When cyclo[CH2CH2CH2CH2CH2] adsorbed on Ni(111) is calculated with rev-vdW-DF2, the longest C-C bond length within the adsorbate is 1.55 Å.